1. dissociative electron attachment to gas-phase SiH₃(OH) producing SiH₃⁻ and OH: CCSD(T)//ωB97X-D3(BJ) (remark: not checked against measurements) thermochemical threshold energy at 0 K 3.87 eV
2. gas-phase dissociative electron attachment e⁻ + Ir(OMe)2 → Ir(OMe) + OCH3⁻: ωB97M-V//ωB97X-D3(BJ) (remark: not checked against measurements; a ground state's spin is unsure) thermochemical threshold energy at 0 K 2.00 eV
3. dissociative electron attachment to gas-phase TaF₂(NH₂) yielding F⁻ and TaF(NH₂): PBE0-D3(BJ)//ωB97X-D3(BJ) (remark: not checked against measurements; a ground state's spin is unsure) thermochemical threshold energy at 0 K 3.20 eV
4. the gas-phase dissociative electron attachment e⁻ + SnCl2(py) → SnCl2⁻ + pyridine, py: pyridine: B2GP-PLYP-D3(BJ)//ωB97X-D3(BJ) (remark: not checked against measurements) thermochemical threshold energy at 0 K -0.49 eV
5. gas-phase dissociative electron attachment e⁻ + CH2SiMe3 → CH3Si(CH2)CH3 + CH3⁻, parent molecule: trimethylsilylmethyl radical: PBE0-D3(BJ)//ωB97X-D3(BJ) (remark: not checked against measurements) thermochemical threshold energy at 0 K 2.43 eV
6. the gas-phase dissociative electron attachment e⁻ + CHClI → CHCl⁻ + I: B2GP-PLYP-D3(BJ)//ωB97X-D3(BJ) (remark: not checked against measurements) thermochemical threshold energy at 0 K 1.18 eV
7. the gas-phase ion-pair formation e⁻ + GaCl(NH2)2 → GaCl(NH2)⁺ + NH2⁻ + e⁻: ωB97M-V//ωB97X-D3(BJ) (remark: not checked against measurements) thermochemical threshold energy at 0 K 10.51 eV
8. process C₂F₃(g) + e⁻ → C₂F₂(g) + F⁺(g) + 2e⁻, parent molecule: trifluorovinyl radical: PBE0-D3(BJ)//ωB97X-D3(BJ) (remark: not checked against measurements) thermochemical threshold energy at 0 K 20.76 eV
9. gas-phase dissociative electron attachment e⁻ + Nb(NtBu)H3 → NbH3⁻ + NtBu: B2GP-PLYP-D3(BJ)//ωB97X-D3(BJ) (remark: not checked against measurements; the double hybrid and the other functionals disagree) thermochemical threshold energy at 0 K 5.13 eV
10. gas-phase dissociative electron attachment e⁻ + Sn(O)Me2 → Sn(O)Me + CH3⁻: CCSD(T)//ωB97X-D3(BJ) (remark: not checked against measurements) thermochemical threshold energy at 0 K 2.37 eV
11. gas-phase ion-pair formation e⁻ + ZrCl4(NCMe) → ZrCl4⁻ + MeCN⁺ + e⁻, NCMe: acetonitrile: r2SCAN-D4//ωB97X-D3(BJ) (remark: not checked against measurements) thermochemical threshold energy at 0 K 10.87 eV
12. gas-phase dissociative electron attachment e⁻ + BMe(NMe2)2 → B(NMe2)2 + CH3⁻: ωB97M-V//ωB97X-D3(BJ) (remark: not checked against measurements) thermochemical threshold energy at 0 K 4.32 eV
13. gas-phase electron-impact dissociative ionization e + WF₂(NH₂) → WF₂⁺ + NH₂ + 2e: ωB97M-V//ωB97X-D3(BJ) (remark: not checked against measurements; a ground state's spin is unsure) thermochemical threshold energy at 0 K 12.48 eV
14. gas-phase ion-pair formation e⁻ + AlHMe2 → AlMe2⁺ + H⁻ + e⁻: PBE0-D3(BJ)//ωB97X-D3(BJ) (remark: not checked against measurements) thermochemical threshold energy at 0 K 9.02 eV
15. gas-phase dissociative electron attachment e⁻ + TiCp2Cl → TiCpCl⁻ + Cp: PBE0-D3(BJ)//ωB97X-D3(BJ) (remark: not checked against measurements; a ground state's spin is unsure) thermochemical threshold energy at 0 K 2.94 eV
16. gas-phase ion-pair formation e⁻ + InH2(NHtBu) → InH2⁻ + NHtBu⁺ (rearranged) + e⁻: ωB97M-V//ωB97X-D3(BJ) (remark: not checked against measurements) thermochemical threshold energy at 0 K 6.59 eV
17. the gas-phase dissociative electron attachment e⁻ + RuF3(OH) → RuF2(OH) + F⁻: B2GP-PLYP-D3(BJ)//ωB97X-D3(BJ) (remark: not checked against measurements; a ground state's spin is unsure) thermochemical threshold energy at 0 K 0.11 eV
18. gas-phase ion-pair formation e⁻ + Ge(OH)(Me-amd) → Ge(Me-amd)⁺ + OH⁻ + e⁻, Me-amd: N,N'-dimethylacetamidinato: ωB97M-V//ωB97X-D3(BJ) (remark: not checked against measurements) thermochemical threshold energy at 0 K 8.06 eV
19. gas-phase ion-pair formation e⁻ + SiI(NMe2)3 → Si(NMe2)3⁺ + I⁻ + e⁻: B2GP-PLYP-D3(BJ)//ωB97X-D3(BJ) (remark: not checked against measurements) thermochemical threshold energy at 0 K 5.49 eV
20. the gas-phase ion-pair formation e⁻ + Cu(hfac)(vtms) → Cu(hfac)⁻ + SiMe3(vinyl)⁺ + e⁻, hfac: hexafluoroacetylacetonato, vtms: vinyltrimethylsilane: ωB97M-V//ωB97X-D3(BJ) (remark: not checked against measurements) thermochemical threshold energy at 0 K 9.34 eV
21. dissociative electron capture by gaseous GeOI₂ to give GeI₂⁻ and atomic oxygen: ωB97M-V//ωB97X-D3(BJ) (remark: not checked against measurements) thermochemical threshold energy at 0 K 1.51 eV
22. the gas-phase dissociative ionization e⁻ + AsCl2(SH) → AsCl2⁺ + SH + 2 e⁻: PBE0-D3(BJ)//ωB97X-D3(BJ) (remark: not checked against measurements) thermochemical threshold energy at 0 K 11.16 eV
23. the gas-phase dissociative ionization e⁻ + TiF4 → TiF3 + F⁺ + 2 e⁻: CCSD(T)//ωB97X-D3(BJ) (remark: not checked against measurements) thermochemical threshold energy at 0 K 23.09 eV
24. gas-phase dissociative electron attachment e⁻ + Zn(MeCp) → Zn + MeCp⁻: ωB97M-V//ωB97X-D3(BJ) (remark: not checked against measurements) thermochemical threshold energy at 0 K -1.07 eV